tetragonal CaOs2Si2 (space group I4/mmm) was studied in r2SCAN+rVV10, where its density equals 9.41 g/cm³, its energy above competing phases equals -173 meV/atom and its states at Fermi level equals 0.42 per eV per atom.
Within r²SCAN, C15b HfNi5 is found to have a density of 10.82 g/cm³, an energy above competing phases of 19 meV/atom, a cohesive energy of 5.25 eV/atom and a states at Fermi level of 0.71 per eV per atom.
orthorhombic TaIrB2 (space group Pnma) was studied in GGA-PBE, where its density equals 14.93 g/cm³, its energy above competing phases equals 88 meV/atom, its cohesive energy equals 7.48 eV/atom and its states at Fermi level equals 0.45 per eV per atom.
tetragonal Ni6Pa2O11 (space group I4/mmm) was studied in r2SCAN+U, where its density equals 6.90 g/cm³.
Within GGA-PBE, KCuZrTe3 (space group Cmcm) is found to have a density of 5.26 g/cm³, an energy above competing phases of -28 meV/atom, a cohesive energy of 3.77 eV/atom and a states at Fermi level of 0.10 per eV per atom.
Within r²SCAN, M'-LuTaO4 (space group P2/c) is found to have a density of 9.77 g/cm³ and a cohesive energy of 7.47 eV/atom. When LuTaO4 (phase not stated) is measured, the density is 9.75 g/cm³.
Within r2SCAN+U+rVV10, tetragonal Ca2Mn2AsCl5 (space group P-4m2) is found to have a density of 2.75 g/cm³, an energy above competing phases of 120 meV/atom and a states at Fermi level of 0.12 per eV per atom.
Within r2SCAN+U+rVV10, NaMnSiO4 (space group Pnma) is found to have a density of 3.83 g/cm³ and an energy above competing phases of 28 meV/atom.
Within r²SCAN, orthorhombic TiOsP (space group Ima2) is found to have a density of 10.82 g/cm³, an energy above competing phases of 21 meV/atom, a cohesive energy of 6.31 eV/atom and a states at Fermi level of 0.46 per eV per atom.
Within GGA-PBE, cubic Ba2PbTiO6 (space group Fm-3m) is found to have a density of 7.15 g/cm³, an energy above competing phases of 19 meV/atom and a cohesive energy of 5.45 eV/atom.
cubic Co8H (space group Fm-3m) was studied in r²SCAN, where its density equals 8.83 g/cm³, its cohesive energy equals 4.42 eV/atom and its states at Fermi level equals 0.637 per eV per atom.
Within r²SCAN, NiAg7O2 (space group R-3m) is found to have a density of 9.44 g/cm³, an energy above competing phases of 9 meV/atom, a cohesive energy of 3.36 eV/atom and a states at Fermi level of 0.29 per eV per atom.